Relaxed structures from a DFT study of these cases:
- a 2-atom Sn cluster on β-Si3N4(10-10) with 4.5 NH2 and 4.5 NH per nm²
- a single Sn adatom on β-Si3N4(10-10) with 4.5 NH2 and 4.5 NH per nm²
- a 3-atom Sn cluster on β-Si3N4(10-10) with 4.5 NH2 and 4.5 NH per nm²
- a 4-atom Sn cluster on β-Si3N4(10-10) with 4.5 NH2 and 4.5 NH per nm²
- a 5-atom Sn cluster on β-Si3N4(10-10) with 4.5 NH2 and 4.5 NH per nm²
- a 6-atom Sn cluster on β-Si3N4(10-10) with 4.5 NH2 and 4.5 NH per nm²

They can include metastable forms and reference structures, such as a clean host or a free molecule. Learned potentials proposed many of the starting structures, and made any amorphous part.

A slab (H30N54Si36Sn3), relaxed in r2SCAN+rVV10 with the first 48 atoms held:
123
Lattice="11.5584 0 0 -1.5723 11.451 0 0 0 27.6" pbc="T T F"
H 10.956 0.417 2
H 8.768 2.326 2
H 6.58 4.234 2
H 4.391 6.142 2
H 2.203 8.051 2
H 0.014 9.96 2
H 4.838 0.961 3.159
H 2.649 2.87 3.159
H 0.461 4.778 3.159
H 9.831 6.686 3.159
H 7.642 8.595 3.159
H 5.454 10.504 3.159
Si 10.872 0.317 3.477
Si 8.683 2.225 3.477
Si 6.495 4.134 3.477
Si 4.306 6.042 3.477
Si 2.118 7.951 3.477
Si -0.071 9.859 3.477
N 5.232 0.477 3.956
N 9.247 0.663 3.975
N 3.044 2.386 3.956
N 7.058 2.571 3.975
N 0.855 4.294 3.956
N 4.87 4.48 3.975
N 10.225 6.203 3.956
N 2.681 6.388 3.975
N 8.037 8.111 3.956
N 0.493 8.297 3.975
N 5.848 10.02 3.956
N 9.863 10.205 3.975
N 0.355 1.511 4.179
N 9.725 3.42 4.179
N 7.536 5.328 4.179
N 5.348 7.237 4.179
N 3.159 9.145 4.179
N 0.971 11.054 4.179
Si 1.998 1.186 4.629
Si -0.19 3.095 4.629
Si 9.18 5.004 4.629
Si 6.991 6.912 4.629
Si 4.803 8.82 4.629
Si 2.614 10.729 4.629
Si 6.138 1.516 4.997
Si 3.95 3.425 4.997
Si 1.761 5.333 4.997
Si -0.427 7.242 4.997
Si 8.943 9.15 4.997
Si 6.754 11.059 4.997
N 5.064 2.508 5.947
N 2.872 4.418 5.944
N 0.686 6.323 5.938
N 10.056 8.229 5.944
N 7.876 10.145 5.95
N 7.253 0.601 5.951
N 2.125 1.274 6.362
N -0.065 3.185 6.359
N 9.309 5.108 6.359
N 7.096 6.989 6.351
N 4.91 8.897 6.354
N 2.742 10.816 6.358
Si 3.258 0.362 7.307
Si 1.07 2.287 7.305
Si 10.43 4.191 7.308
Si 8.229 6.091 7.311
Si 6.038 7.982 7.309
Si 3.862 9.895 7.314
Si 7.374 0.73 7.678
Si 5.193 2.651 7.673
Si 3.006 4.562 7.67
Si 0.82 6.457 7.659
Si 10.18 8.358 7.667
Si 7.988 10.258 7.681
N 9.019 0.399 8.149
N 4.637 4.226 8.136
N 2.449 6.138 8.141
N 0.265 8.033 8.117
N 6.828 2.313 8.158
N 9.647 9.944 8.152
N 4.147 1.439 8.309
N 1.972 3.343 8.312
N -0.201 5.24 8.289
N 9.141 7.162 8.281
N 6.944 9.059 8.271
N 4.758 10.976 8.305
N 0.166 1.246 8.378
N 9.532 3.149 8.37
N 7.338 5.058 8.378
N 5.147 6.959 8.387
N 2.963 8.872 8.394
N 0.787 10.773 8.376
Si 10.084 1.575 8.8
Si 1.324 9.187 8.823
Si -0.85 11.125 8.798
Si 7.896 3.489 8.851
Si 5.705 5.383 8.866
Si 3.522 7.29 8.868
H 2.383 2.866 9.105
H 4.497 1.004 9.153
H 0.096 4.841 9.168
H 5.013 10.611 9.216
H 8.939 7.172 9.273
H 6.951 8.907 9.28
N 1.065 8.995 10.53
N 9.991 1.396 10.564
N 7.883 3.236 10.566
N 5.651 5.061 10.556
N 3.474 7.011 10.56
N -0.951 11.04 10.569
H 9.081 1.802 10.85
H 0.613 8.147 10.839
H 6.948 3.38 10.942
H 4.715 5.192 10.925
H -0.357 10.25 10.867
H 1.036 0.411 11.001
H 10.691 1.962 11.04
H 2.59 7.011 11.042
H 8.483 3.89 11.061
H 6.255 5.677 11.098
H 4.189 7.465 11.121
H 1.794 9.261 11.178
Sn 8.547 10.76 11.657
Sn 6.92 8.614 12.07
Sn 8.139 10.127 14.296

A slab (H30N54Si36Sn3), relaxed in r2SCAN+rVV10 with the first 48 atoms held:
123
Lattice="11.5584 0 0 -1.5723 11.451 0 0 0 27.6" pbc="T T F"
H 10.956 0.417 2
H 8.768 2.326 2
H 6.58 4.234 2
H 4.391 6.142 2
H 2.203 8.051 2
H 0.014 9.96 2
H 4.838 0.961 3.159
H 2.649 2.87 3.159
H 0.461 4.778 3.159
H 9.831 6.686 3.159
H 7.642 8.595 3.159
H 5.454 10.504 3.159
Si 10.872 0.317 3.477
Si 8.683 2.225 3.477
Si 6.495 4.134 3.477
Si 4.306 6.042 3.477
Si 2.118 7.951 3.477
Si -0.071 9.859 3.477
N 5.232 0.477 3.956
N 9.247 0.663 3.975
N 3.044 2.386 3.956
N 7.058 2.571 3.975
N 0.855 4.294 3.956
N 4.87 4.48 3.975
N 10.225 6.203 3.956
N 2.681 6.388 3.975
N 8.037 8.111 3.956
N 0.493 8.297 3.975
N 5.848 10.02 3.956
N 9.863 10.205 3.975
N 0.355 1.511 4.179
N 9.725 3.42 4.179
N 7.536 5.328 4.179
N 5.348 7.237 4.179
N 3.159 9.145 4.179
N 0.971 11.054 4.179
Si 1.998 1.186 4.629
Si -0.19 3.095 4.629
Si 9.18 5.004 4.629
Si 6.991 6.912 4.629
Si 4.803 8.82 4.629
Si 2.614 10.729 4.629
Si 6.138 1.516 4.997
Si 3.95 3.425 4.997
Si 1.761 5.333 4.997
Si -0.427 7.242 4.997
Si 8.943 9.15 4.997
Si 6.754 11.059 4.997
N 5.061 2.499 5.941
N 10.058 8.234 5.939
N 7.871 10.144 5.948
N 7.258 0.593 5.951
N 2.874 4.419 5.952
N 0.694 6.331 5.95
N 2.723 10.813 6.35
N 2.103 1.275 6.351
N -0.073 3.186 6.361
N 9.298 5.096 6.359
N 7.115 7.009 6.359
N 4.918 8.918 6.359
Si 3.247 0.375 7.291
Si 1.062 2.284 7.31
Si 10.418 4.183 7.313
Si 8.226 6.084 7.318
Si 6.048 8.001 7.312
Si 3.865 9.923 7.309
Si 7.386 0.739 7.68
Si 5.19 2.633 7.669
Si 3.015 4.551 7.681
Si 0.827 6.452 7.677
Si 10.178 8.357 7.656
Si 7.995 10.286 7.672
N 6.832 2.315 8.128
N 4.652 4.215 8.13
N 0.261 8.033 8.137
N 9.641 9.943 8.125
N 9.032 0.416 8.172
N 2.466 6.133 8.181
N 4.142 1.432 8.271
N 1.959 3.352 8.307
N -0.221 5.25 8.307
N 9.157 7.147 8.297
N 6.971 9.07 8.274
N 0.757 10.78 8.338
N 4.774 10.982 8.29
N 0.168 1.254 8.394
N 9.523 3.166 8.392
N 7.335 5.063 8.4
N 5.156 6.976 8.389
N 2.957 8.899 8.389
Si 1.318 9.224 8.791
Si -0.864 11.126 8.788
Si 10.088 1.598 8.867
Si 7.877 3.477 8.862
Si 5.688 5.39 8.862
Si 3.524 7.328 8.866
H 0.123 4.806 9.148
H 9.49 6.712 9.146
H 2.211 2.978 9.216
H 4.089 1.294 9.282
H 6.938 8.923 9.272
H 4.515 11.036 9.268
N 7.755 3.149 10.54
N 5.393 5.216 10.54
N 10.119 1.403 10.593
N 3.344 7.332 10.594
N 1.166 9.104 10.562
N -0.958 10.938 10.559
H 0.326 8.602 10.836
H -1.331 10.03 10.82
H 11.451 0.155 10.89
H 6.856 2.833 10.894
H 5.16 4.287 10.885
H 1.936 8.491 10.89
H 9.194 1.498 11.001
H 10.701 2.104 11.045
H 3.56 6.427 11
H 3.98 7.993 11.035
H 8.186 3.772 11.209
H 5.981 5.69 11.211
Sn 1.06 11.136 11.756
Sn 4.381 1.751 12.066
Sn 3.179 0.348 14.362

A slab (H30N54Si36Sn3), relaxed in PBEsol with the first 48 atoms held:
123
Lattice="11.5584 0 0 -1.5723 11.451 0 0 0 27.6" pbc="T T F"
H 10.956 0.417 2
H 8.768 2.326 2
H 6.58 4.234 2
H 4.391 6.142 2
H 2.203 8.051 2
H 0.014 9.96 2
H 4.838 0.961 3.159
H 2.649 2.87 3.159
H 0.461 4.778 3.159
H 9.831 6.686 3.159
H 7.642 8.595 3.159
H 5.454 10.504 3.159
Si 10.872 0.317 3.477
Si 8.683 2.225 3.477
Si 6.495 4.134 3.477
Si 4.306 6.042 3.477
Si 2.118 7.951 3.477
Si -0.071 9.859 3.477
N 5.232 0.477 3.956
N 9.247 0.663 3.975
N 3.044 2.386 3.956
N 7.058 2.571 3.975
N 0.855 4.294 3.956
N 4.87 4.48 3.975
N 10.225 6.203 3.956
N 2.681 6.388 3.975
N 8.037 8.111 3.956
N 0.493 8.297 3.975
N 5.848 10.02 3.956
N 9.863 10.205 3.975
N 0.355 1.511 4.179
N 9.725 3.42 4.179
N 7.536 5.328 4.179
N 5.348 7.237 4.179
N 3.159 9.145 4.179
N 0.971 11.054 4.179
Si 1.998 1.186 4.629
Si -0.19 3.095 4.629
Si 9.18 5.004 4.629
Si 6.991 6.912 4.629
Si 4.803 8.82 4.629
Si 2.614 10.729 4.629
Si 6.138 1.516 4.997
Si 3.95 3.425 4.997
Si 1.761 5.333 4.997
Si -0.427 7.242 4.997
Si 8.943 9.15 4.997
Si 6.754 11.059 4.997
N 10.055 8.228 5.949
N 7.875 10.149 5.95
N 7.263 0.607 5.962
N 5.069 2.513 5.958
N 2.88 4.423 5.954
N 0.691 6.332 5.952
N 2.128 1.274 6.367
N -0.063 3.182 6.369
N 9.313 5.098 6.365
N 7.113 7.002 6.355
N 4.909 8.902 6.354
N 2.731 10.814 6.364
Si 3.255 0.362 7.329
Si 1.074 2.279 7.322
Si 10.45 4.205 7.323
Si 8.247 6.105 7.312
Si 6.049 8.002 7.309
Si 3.863 9.903 7.325
Si 7.381 0.722 7.699
Si 5.193 2.648 7.69
Si 3.008 4.567 7.687
Si 0.827 6.477 7.684
Si 10.196 8.373 7.673
Si 8.001 10.274 7.679
N 9.647 9.953 8.133
N 9.035 0.408 8.194
N 6.837 2.314 8.172
N 4.647 4.23 8.171
N 2.462 6.147 8.162
N 0.275 8.06 8.153
N 4.142 1.447 8.336
N 1.97 3.348 8.342
N -0.189 5.247 8.332
N 9.171 7.156 8.294
N 6.961 9.07 8.275
N 4.76 10.979 8.314
N 0.178 1.24 8.406
N 9.546 3.165 8.412
N 7.351 5.07 8.388
N 5.16 6.976 8.392
N 2.972 8.883 8.414
N 0.79 10.797 8.433
Si 10.098 1.591 8.848
Si 7.902 3.494 8.831
Si 5.714 5.408 8.869
Si 3.533 7.306 8.897
Si 1.343 9.207 8.892
Si -0.856 11.102 8.86
H 2.427 2.833 9.1
H 0.257 4.745 9.104
H 4.469 1.025 9.21
H 9.204 6.955 9.29
H 6.881 8.979 9.3
H 4.909 10.703 9.301
N 10.092 1.533 10.647
N 7.798 3.374 10.601
N 5.684 5.173 10.597
N 3.496 7.027 10.604
N 1.283 8.912 10.596
N -1.126 10.894 10.57
H 10.711 0.71 10.876
H 6.854 3.779 10.85
H 4.729 5.365 10.943
H 9.858 10.102 10.88
H 10.634 2.351 10.958
H 8.462 4.054 10.999
H 2.56 7.25 10.969
H 0.36 8.905 11.029
H 6.282 5.859 11.072
H 4.155 7.643 11.101
H 1.933 9.458 11.171
H -0.39 11.113 11.24
Sn 6.875 9.743 11.766
Sn 8.307 1.662 12.198
Sn 4.647 11.09 12.19

A slab (H30N54Si36Sn3), relaxed in rev-vdW-DF2 with the first 48 atoms held:
123
Lattice="11.5584 0 0 -1.5723 11.451 0 0 0 27.6" pbc="T T F"
H 10.956 0.417 2
H 8.768 2.326 2
H 6.58 4.234 2
H 4.391 6.142 2
H 2.203 8.051 2
H 0.014 9.96 2
H 4.838 0.961 3.159
H 2.649 2.87 3.159
H 0.461 4.778 3.159
H 9.831 6.686 3.159
H 7.642 8.595 3.159
H 5.454 10.504 3.159
Si 10.872 0.317 3.477
Si 8.683 2.225 3.477
Si 6.495 4.134 3.477
Si 4.306 6.042 3.477
Si 2.118 7.951 3.477
Si -0.071 9.859 3.477
N 5.232 0.477 3.956
N 9.247 0.663 3.975
N 3.044 2.386 3.956
N 7.058 2.571 3.975
N 0.855 4.294 3.956
N 4.87 4.48 3.975
N 10.225 6.203 3.956
N 2.681 6.388 3.975
N 8.037 8.111 3.956
N 0.493 8.297 3.975
N 5.848 10.02 3.956
N 9.863 10.205 3.975
N 0.355 1.511 4.179
N 9.725 3.42 4.179
N 7.536 5.328 4.179
N 5.348 7.237 4.179
N 3.159 9.145 4.179
N 0.971 11.054 4.179
Si 1.998 1.186 4.629
Si -0.19 3.095 4.629
Si 9.18 5.004 4.629
Si 6.991 6.912 4.629
Si 4.803 8.82 4.629
Si 2.614 10.729 4.629
Si 6.138 1.516 4.997
Si 3.95 3.425 4.997
Si 1.761 5.333 4.997
Si -0.427 7.242 4.997
Si 8.943 9.15 4.997
Si 6.754 11.059 4.997
N 7.264 0.608 5.965
N 5.068 2.512 5.963
N 2.876 4.419 5.959
N 0.686 6.327 5.955
N 10.054 8.225 5.953
N 7.876 10.149 5.955
N 2.124 1.272 6.37
N -0.067 3.182 6.372
N 9.307 5.1 6.369
N 7.104 7 6.359
N 4.903 8.899 6.359
N 2.726 10.812 6.367
Si 3.255 0.366 7.337
Si 1.074 2.281 7.33
Si 10.449 4.206 7.328
Si 8.244 6.109 7.322
Si 6.046 8.004 7.319
Si 3.862 9.905 7.333
Si 7.387 0.73 7.706
Si 5.199 2.655 7.699
Si 3.014 4.574 7.694
Si 0.835 6.486 7.687
Si 10.199 8.378 7.679
Si 8.005 10.28 7.687
N 9.653 9.961 8.144
N 9.042 0.416 8.207
N 6.847 2.324 8.185
N 4.655 4.24 8.178
N 2.471 6.159 8.162
N 0.282 8.07 8.152
N 4.153 1.449 8.334
N 1.97 3.358 8.337
N -0.197 5.265 8.324
N 9.162 7.171 8.302
N 6.963 9.075 8.284
N 4.77 10.98 8.311
N 0.186 1.249 8.431
N 9.555 3.177 8.437
N 7.356 5.083 8.418
N 5.167 6.99 8.426
N 2.978 8.896 8.444
N 0.797 10.807 8.456
Si 10.104 1.6 8.868
Si 7.908 3.504 8.853
Si 5.716 5.416 8.894
Si 3.534 7.314 8.918
Si 1.345 9.214 8.91
Si -0.85 11.108 8.88
H 2.31 2.924 9.195
H 0.099 4.87 9.215
H 4.397 1.087 9.259
H 9.091 7.056 9.311
H 6.856 9.001 9.302
H 4.886 10.725 9.304
N 7.812 3.377 10.63
N 5.667 5.158 10.621
N 3.469 7.008 10.624
N 1.252 8.896 10.612
N -1.114 10.886 10.591
N 10.089 1.544 10.672
H 10.692 0.729 10.924
H 6.866 3.744 10.887
H 9.893 10.083 10.902
H 10.628 2.361 10.987
H 8.457 4.075 11.026
H 4.711 5.3 10.971
H 2.531 7.199 10.99
H 0.325 8.853 11.029
H 6.248 5.835 11.129
H 4.119 7.599 11.156
H 1.881 9.433 11.216
H -0.376 11.109 11.258
Sn 6.773 9.68 11.868
Sn 4.559 11.136 12.146
Sn 8.3 1.668 12.265

A slab (H30N54Si36Sn3), relaxed in PBEsol with the first 48 atoms held:
123
Lattice="11.5584 0 0 -1.5723 11.451 0 0 0 27.6" pbc="T T F"
H 10.956 0.417 2
H 8.768 2.326 2
H 6.58 4.234 2
H 4.391 6.142 2
H 2.203 8.051 2
H 0.014 9.96 2
H 4.838 0.961 3.159
H 2.649 2.87 3.159
H 0.461 4.778 3.159
H 9.831 6.686 3.159
H 7.642 8.595 3.159
H 5.454 10.504 3.159
Si 10.872 0.317 3.477
Si 8.683 2.225 3.477
Si 6.495 4.134 3.477
Si 4.306 6.042 3.477
Si 2.118 7.951 3.477
Si -0.071 9.859 3.477
N 5.232 0.477 3.956
N 9.247 0.663 3.975
N 3.044 2.386 3.956
N 7.058 2.571 3.975
N 0.855 4.294 3.956
N 4.87 4.48 3.975
N 10.225 6.203 3.956
N 2.681 6.388 3.975
N 8.037 8.111 3.956
N 0.493 8.297 3.975
N 5.848 10.02 3.956
N 9.863 10.205 3.975
N 0.355 1.511 4.179
N 9.725 3.42 4.179
N 7.536 5.328 4.179
N 5.348 7.237 4.179
N 3.159 9.145 4.179
N 0.971 11.054 4.179
Si 1.998 1.186 4.629
Si -0.19 3.095 4.629
Si 9.18 5.004 4.629
Si 6.991 6.912 4.629
Si 4.803 8.82 4.629
Si 2.614 10.729 4.629
Si 6.138 1.516 4.997
Si 3.95 3.425 4.997
Si 1.761 5.333 4.997
Si -0.427 7.242 4.997
Si 8.943 9.15 4.997
Si 6.754 11.059 4.997
N 0.691 6.329 5.946
N 7.256 0.604 5.957
N 5.068 2.511 5.953
N 2.878 4.423 5.951
N 10.06 8.231 5.951
N 7.878 10.146 5.958
N 2.132 1.276 6.369
N -0.057 3.184 6.365
N 9.322 5.112 6.365
N 7.107 6.991 6.355
N 4.922 8.9 6.359
N 2.754 10.82 6.364
Si 3.27 0.368 7.318
Si 1.081 2.292 7.319
Si 10.443 4.197 7.321
Si 8.244 6.097 7.321
Si 6.053 7.987 7.32
Si 3.878 9.901 7.325
Si 7.384 0.737 7.688
Si 5.203 2.656 7.684
Si 3.015 4.566 7.683
Si 0.828 6.458 7.673
Si 10.191 8.364 7.678
Si 7.998 10.261 7.695
N 0.277 8.039 8.136
N 9.029 0.404 8.162
N 6.84 2.32 8.172
N 4.649 4.232 8.152
N 2.46 6.142 8.164
N 9.66 9.951 8.164
N 4.155 1.445 8.341
N 1.991 3.339 8.346
N -0.178 5.229 8.321
N 9.159 7.161 8.301
N 6.952 9.063 8.299
N 4.762 10.986 8.334
N 0.182 1.252 8.409
N 9.547 3.152 8.392
N 7.356 5.064 8.398
N 5.165 6.962 8.405
N 2.983 8.876 8.413
N 0.805 10.778 8.398
Si 10.096 1.576 8.832
Si 1.343 9.191 8.846
Si -0.835 11.128 8.83
Si 7.912 3.494 8.876
Si 5.722 5.386 8.892
Si 3.541 7.292 8.895
H 2.505 2.787 9.044
H 4.596 0.94 9.115
H 0.243 4.737 9.112
H 5.086 10.569 9.212
H 8.973 7.152 9.306
H 6.99 8.888 9.319
N 9.978 1.387 10.601
N 7.895 3.237 10.599
N 5.678 5.06 10.59
N 3.522 7.01 10.593
N 1.092 9.008 10.565
N -0.93 11.014 10.605
H 9.052 1.82 10.868
H 4.725 5.207 10.944
H 0.674 8.13 10.872
H -0.308 10.211 10.879
H 6.947 3.434 10.958
H 1.055 0.389 11.053
H 10.685 1.95 11.091
H 8.512 3.899 11.084
H 6.273 5.718 11.118
H 2.641 7.002 11.101
H 4.26 7.478 11.138
H 1.851 9.276 11.194
Sn 8.552 10.736 11.667
Sn 6.965 8.546 12.059
Sn 8.146 10.063 14.298

A slab (H30N54Si36Sn3), relaxed in rev-vdW-DF2 with the first 48 atoms held:
123
Lattice="11.5584 0 0 -1.5723 11.451 0 0 0 27.6" pbc="T T F"
H 10.956 0.417 2
H 8.768 2.326 2
H 6.58 4.234 2
H 4.391 6.142 2
H 2.203 8.051 2
H 0.014 9.96 2
H 4.838 0.961 3.159
H 2.649 2.87 3.159
H 0.461 4.778 3.159
H 9.831 6.686 3.159
H 7.642 8.595 3.159
H 5.454 10.504 3.159
Si 10.872 0.317 3.477
Si 8.683 2.225 3.477
Si 6.495 4.134 3.477
Si 4.306 6.042 3.477
Si 2.118 7.951 3.477
Si -0.071 9.859 3.477
N 5.232 0.477 3.956
N 9.247 0.663 3.975
N 3.044 2.386 3.956
N 7.058 2.571 3.975
N 0.855 4.294 3.956
N 4.87 4.48 3.975
N 10.225 6.203 3.956
N 2.681 6.388 3.975
N 8.037 8.111 3.956
N 0.493 8.297 3.975
N 5.848 10.02 3.956
N 9.863 10.205 3.975
N 0.355 1.511 4.179
N 9.725 3.42 4.179
N 7.536 5.328 4.179
N 5.348 7.237 4.179
N 3.159 9.145 4.179
N 0.971 11.054 4.179
Si 1.998 1.186 4.629
Si -0.19 3.095 4.629
Si 9.18 5.004 4.629
Si 6.991 6.912 4.629
Si 4.803 8.82 4.629
Si 2.614 10.729 4.629
Si 6.138 1.516 4.997
Si 3.95 3.425 4.997
Si 1.761 5.333 4.997
Si -0.427 7.242 4.997
Si 8.943 9.15 4.997
Si 6.754 11.059 4.997
N 0.687 6.324 5.949
N 7.255 0.604 5.961
N 5.066 2.51 5.958
N 2.875 4.42 5.955
N 10.058 8.231 5.954
N 7.878 10.147 5.961
N 2.122 1.273 6.373
N -0.067 3.185 6.37
N 9.306 5.108 6.37
N 7.095 6.99 6.362
N 4.909 8.898 6.366
N 2.74 10.816 6.369
Si 3.264 0.372 7.329
Si 1.076 2.296 7.328
Si 10.436 4.2 7.329
Si 8.237 6.102 7.333
Si 6.045 7.993 7.331
Si 3.87 9.906 7.336
Si 7.386 0.747 7.696
Si 5.204 2.664 7.691
Si 3.018 4.576 7.687
Si 0.831 6.47 7.675
Si 10.19 8.374 7.684
Si 8.001 10.275 7.699
N 4.655 4.247 8.149
N 0.281 8.053 8.13
N 9.035 0.419 8.169
N 6.845 2.334 8.178
N 2.467 6.159 8.158
N 9.662 9.964 8.173
N 4.154 1.453 8.339
N 1.981 3.358 8.341
N -0.197 5.256 8.316
N 9.148 7.178 8.31
N 6.951 9.076 8.303
N 4.766 10.992 8.334
N 0.183 1.269 8.436
N 9.548 3.172 8.426
N 7.356 5.083 8.434
N 5.165 6.982 8.443
N 0.805 10.794 8.431
N 2.982 8.896 8.451
Si 10.096 1.591 8.855
Si 7.907 3.506 8.902
Si 5.716 5.397 8.915
Si 3.533 7.305 8.917
Si 1.334 9.199 8.87
Si -0.838 11.141 8.855
H 4.499 1.014 9.193
H 2.379 2.885 9.154
H 0.068 4.874 9.223
H 8.946 7.184 9.311
H 6.958 8.926 9.32
H 5.012 10.631 9.258
N 9.972 1.389 10.624
N 7.868 3.236 10.626
N 5.637 5.051 10.611
N 3.467 7.003 10.616
N 1.045 8.974 10.579
N -0.955 11.031 10.633
H 9.051 1.801 10.902
H 0.585 8.11 10.86
H -0.357 10.231 10.929
H 6.915 3.389 10.983
H 4.683 5.182 10.961
H 1.016 0.41 11.086
H 10.676 1.944 11.126
H 8.465 3.895 11.137
H 2.564 6.996 11.082
H 6.232 5.675 11.171
H 4.169 7.478 11.196
H 1.767 9.229 11.251
Sn 8.501 10.719 11.738
Sn 6.921 8.527 12.207
Sn 8.168 10.171 14.425

A slab (H30N54Si36Sn4), relaxed in r2SCAN+rVV10 with the first 48 atoms held:
124
Lattice="11.5584 0 0 -1.5723 11.451 0 0 0 27.6" pbc="T T F"
H 10.956 0.417 2
H 8.768 2.326 2
H 6.58 4.234 2
H 4.391 6.142 2
H 2.203 8.051 2
H 0.014 9.96 2
H 4.838 0.961 3.159
H 2.649 2.87 3.159
H 0.461 4.778 3.159
H 9.831 6.686 3.159
H 7.642 8.595 3.159
H 5.454 10.504 3.159
Si 10.872 0.317 3.477
Si 8.683 2.225 3.477
Si 6.495 4.134 3.477
Si 4.306 6.042 3.477
Si 2.118 7.951 3.477
Si -0.071 9.859 3.477
N 5.232 0.477 3.956
N 9.247 0.663 3.975
N 3.044 2.386 3.956
N 7.058 2.571 3.975
N 0.855 4.294 3.956
N 4.87 4.48 3.975
N 10.225 6.203 3.956
N 2.681 6.388 3.975
N 8.037 8.111 3.956
N 0.493 8.297 3.975
N 5.848 10.02 3.956
N 9.863 10.205 3.975
N 0.355 1.511 4.179
N 9.725 3.42 4.179
N 7.536 5.328 4.179
N 5.348 7.237 4.179
N 3.159 9.145 4.179
N 0.971 11.054 4.179
Si 1.998 1.186 4.629
Si -0.19 3.095 4.629
Si 9.18 5.004 4.629
Si 6.991 6.912 4.629
Si 4.803 8.82 4.629
Si 2.614 10.729 4.629
Si 6.138 1.516 4.997
Si 3.95 3.425 4.997
Si 1.761 5.333 4.997
Si -0.427 7.242 4.997
Si 8.943 9.15 4.997
Si 6.754 11.059 4.997
N 7.251 0.601 5.947
N 5.062 2.506 5.942
N 2.87 4.412 5.935
N 0.688 6.331 5.95
N 10.068 8.24 5.959
N 7.87 10.142 5.952
N 2.126 1.277 6.355
N -0.065 3.19 6.352
N 9.288 5.084 6.353
N 7.104 6.989 6.355
N 4.925 8.898 6.36
N 2.744 10.81 6.36
Si 3.249 0.362 7.301
Si 1.052 2.273 7.302
Si 10.413 4.168 7.305
Si 8.225 6.071 7.312
Si 6.048 7.979 7.314
Si 3.87 9.898 7.31
Si 7.377 0.74 7.675
Si 5.189 2.638 7.666
Si 2.994 4.537 7.653
Si 0.807 6.445 7.678
Si 10.178 8.356 7.693
Si 7.986 10.271 7.682
N 6.82 2.315 8.148
N 4.627 4.214 8.114
N 2.45 6.115 8.12
N 9.008 0.4 8.15
N 0.265 8.022 8.211
N 9.623 9.933 8.178
N 0.151 1.231 8.347
N 4.151 1.424 8.312
N 1.971 3.325 8.296
N -0.226 5.234 8.271
N 9.128 7.152 8.282
N 6.935 9.066 8.305
N 0.77 10.763 8.345
N 4.756 10.978 8.313
N 9.521 3.136 8.367
N 7.33 5.051 8.391
N 5.157 6.95 8.393
N 2.978 8.856 8.39
Si 5.693 5.358 8.848
Si 3.513 7.267 8.827
Si 1.348 9.206 8.832
Si -0.86 11.12 8.818
Si 10.083 1.567 8.852
Si 7.897 3.473 8.871
H 4.569 0.943 9.099
H 2.321 2.883 9.135
H 5.129 10.531 9.14
H 7.187 8.7 9.215
H -0.185 5.023 9.261
H 9.179 6.935 9.273
N 5.556 4.992 10.522
N 3.284 7.046 10.526
N 10.04 1.301 10.554
N 7.87 3.199 10.57
N 1.348 9.279 10.623
N -0.875 10.958 10.553
H 2.928 6.137 10.786
H 9.123 1.519 10.935
H 4.644 4.748 10.874
H 2.177 9.818 10.867
H 0.523 9.864 10.852
H 9.73 11.027 10.904
H 1.202 0.262 11.011
H 6.967 3.435 10.969
H 10.716 1.846 11.078
H 8.574 3.731 11.075
H 6.053 5.563 11.2
H 4.04 7.292 11.152
Sn 10.613 6.191 11.769
Sn 8.055 7.12 12.341
Sn 1.31 7.878 12.503
Sn 10.129 8.797 13.032
